Relaxed structures from a DFT study of Nb on Mg's site in MgO (Fm-3m)

They can include metastable forms, forms that only their symmetry keeps from distorting, and reference structures, such as a clean host or a free molecule. Many lattices were held, and may come from another functional. Learned potentials proposed many of the starting structures, and made any amorphous part.

A supercell with the defect (79 Mg, 1 Nb and 80 O atoms, net moment 3 μB), relaxed in HSE06:
160
Lattice="4.2038 8.4076 -8.4076 8.4076 8.4076 4.2038 8.4076 -8.4076 4.2038" pbc="T T T"
Mg 4.207 6.302 -6.306
O 6.306 6.306 -6.308
Mg 8.407 6.305 -6.302
Mg 6.301 8.408 -6.303
O 8.397 8.408 -6.295
Mg 8.407 10.51 -6.302
O 8.406 2.101 -4.202
Mg 10.513 2.102 -4.202
O 2.102 4.204 -4.204
Mg 4.204 4.208 -4.204
O 6.306 4.215 -4.212
Mg 8.408 4.208 -4.204
O 10.51 4.202 -4.202
O 4.205 6.307 -4.204
Mg 6.306 6.309 -4.207
O 8.407 6.307 -4.202
Mg 10.509 6.302 -4.201
O 6.303 8.408 -4.202
Mg 8.403 8.408 -4.202
O 10.507 8.408 -4.201
O 8.407 10.508 -4.203
Mg 10.509 10.513 -4.201
O 10.509 12.613 -4.202
Nb 6.306 0 -2.102
O 8.516 0 -2.101
Mg 10.537 0 -2.1
O 12.614 0 -2.1
O 2.091 2.111 -2.103
Mg 4.187 2.119 -2.102
Mg 8.424 2.119 -2.101
O 10.52 2.111 -2.1
Mg 12.614 2.105 -2.102
O 14.713 2.101 -2.104
O 6.306 2.21 -2.102
O 4.195 4.215 -2.102
Mg 6.306 4.232 -2.102
O 8.416 4.215 -2.102
Mg 10.514 4.208 -2.101
O 12.613 4.206 -2.102
Mg 14.714 4.2 -2.107
O 6.306 6.311 -2.102
Mg 8.411 6.308 -2.102
O 10.512 6.307 -2.102
Mg 12.613 6.306 -2.106
O 14.714 6.297 -2.113
Mg 6.306 8.408 -2.102
O 8.406 8.408 -2.104
Mg 10.507 8.408 -2.106
O 12.604 8.407 -2.113
Mg 14.715 8.408 -2.13
Mg 8.411 10.507 -2.102
O 10.512 10.509 -2.102
Mg 12.613 10.51 -2.106
O 14.714 10.518 -2.113
Mg 10.514 12.607 -2.101
O 12.613 12.61 -2.102
Mg 14.714 12.615 -2.107
O 14.714 8.408 -0.108
Mg 6.305 -2.119 0.016
O 8.406 -2.101 -0.001
Mg 10.513 -2.102 0.001
Mg 0 0 0
O 2.091 0 0.007
Mg 4.187 0 0.016
Mg 8.423 0 0.017
O 10.52 0 0.01
Mg 12.613 0 0.004
Mg 2.098 2.102 -0.001
O 4.205 2.101 -0.002
Mg 6.305 2.119 0.016
O 8.406 2.101 -0.001
Mg 10.513 2.102 0.001
O 12.612 2.1 0
Mg 14.713 2.099 -0.003
Mg 4.204 4.208 0
O 6.305 4.215 0.009
Mg 8.407 4.208 0
O 10.509 4.204 0
Mg 12.612 4.2 0
O 14.714 4.193 -0.009
Mg 16.815 4.2 0
Mg 6.306 6.309 0.003
O 8.407 6.307 0
Mg 10.506 6.305 -0.001
O 12.613 6.307 0.001
Mg 14.714 6.289 -0.016
O 16.814 6.306 0.002
Mg 18.921 6.306 0.001
Mg 8.406 8.408 -0.004
O 10.499 8.408 -0.01
Mg 12.596 8.408 -0.017
Mg 16.833 8.408 -0.016
O 18.928 8.408 -0.007
Mg 10.506 10.51 -0.001
O 12.613 10.509 0.001
Mg 14.714 10.527 -0.017
O 6.305 0 0.108
O 4.204 -4.204 2.102
Mg 6.305 -4.208 2.107
O 8.406 -4.202 2.102
Mg 10.505 -4.2 2.101
O 6.305 -2.111 2.113
Mg 8.406 -2.102 2.106
O 10.507 -2.101 2.102
Mg 12.608 -2.099 2.102
Mg 6.304 0 2.13
O 8.415 0 2.113
Mg 10.512 0 2.106
O 12.613 0 2.105
O 6.305 2.111 2.113
Mg 8.406 2.102 2.106
O 10.507 2.101 2.102
Mg 12.608 2.099 2.102
O 14.713 2.097 2.102
O 4.204 4.204 2.102
Mg 6.305 4.208 2.107
O 8.406 4.202 2.102
Mg 10.505 4.2 2.101
O 12.603 4.192 2.102
Mg 14.713 4.175 2.102
O 16.824 4.192 2.102
O 14.713 6.197 2.102
O 6.306 6.307 2.104
Mg 8.405 6.302 2.102
O 10.499 6.297 2.1
Mg 12.595 6.289 2.102
Mg 16.832 6.289 2.102
O 18.928 6.297 2.103
O 8.405 8.408 2.099
Mg 10.482 8.408 2.1
O 12.504 8.408 2.101
O 8.408 -6.304 4.204
Mg 8.408 -4.204 4.204
O 10.509 -4.206 4.202
O 8.408 -2.103 4.204
Mg 10.51 -2.106 4.201
O 12.612 -2.101 4.203
Mg 8.408 0 4.204
O 10.512 0 4.201
Mg 12.616 0 4.202
O 14.716 0 4.202
O 8.408 2.103 4.204
Mg 10.51 2.106 4.201
O 12.612 2.101 4.203
Mg 14.713 2.099 4.207
O 16.814 2.101 4.203
Mg 8.407 4.204 4.204
O 10.509 4.206 4.202
Mg 12.611 4.2 4.204
O 14.713 4.192 4.212
Mg 16.815 4.2 4.204
O 8.408 6.304 4.204
Mg 10.506 6.305 4.202
O 12.612 6.307 4.202
Mg 12.612 -2.102 6.302
O 12.622 0 6.296
Mg 14.718 0 6.303
Mg 12.612 2.102 6.302
O 14.713 2.101 6.308
Mg 16.812 2.105 6.306
